Simulation summary

| Crystal | Case | Method | Remark | Result |
|---|---|---|---|---|
| amorphous InGaZnO4 (cooled at 3 K/ps) | O atom (neighbours Ga at 1.82 Å (which has 3 O), Ga at 1.85 Å (4 O), In at 2.35 Å (5 O); 2.39 Å from the defect) at an O vacancy holding one H (charge 0; as H on metal; the missing O was bonded to 2 In, 1 Ga and 1 Zn; nearest metals Zn at 1.9 Å, Ga at 1.9 Å, In at 2.0 Å, In at 2.4 Å and Zn at 3.2 Å) | HSE06 on r2SCAN geometries | not checked against measurements; a learned potential made the glass; it may ionize in a larger cell; this form is never the stable one in HSE06 | isotropic component of the ¹⁷O hyperfine tensor -22.2 MHz; smallest-magnitude principal value of the ¹⁷O hyperfine tensor -11.9 MHz; ¹⁷O hyperfine principal value (intermediate in magnitude) -12.2 MHz; ¹⁷O hyperfine coupling A_zz (largest-magnitude principal value) -42.3 MHz |
| silanol-terminated SiO2(101) in the α-cristobalite structure, α_OH = 4.9 OH/nm² (single silanols only) | reaction O-Si(SiCl3)Cl2* + H2O → O-Si(SiCl3)Cl(OH)* + HCl (co-reactant's ligand exchange; following O-H* + Si2Cl6 → O-Si(SiCl3)Cl2* + HCl; the grafted Si is bonded to one O of the surface; SiCl3 = trichlorosilyl), 1.63 nm² cell | transition-state theory on RPBE//r2SCAN+rVV10 | r2SCAN+rVV10 missed its lab check on barriers | common logarithm of the barrier-crossing frequency per free site, in s⁻¹, from the gas at 1 Torr and 100 °C -2.9; common logarithm of the barrier-crossing frequency per free site, in s⁻¹, from the gas at 1 Torr and 200 °C -1.9; common logarithm of the barrier-crossing frequency per free site, in s⁻¹, from the gas at 1 Torr and 300 °C -1.2; common logarithm of the barrier-crossing frequency per free site, in s⁻¹, from the gas at 1 Torr and 400 °C -0.7 |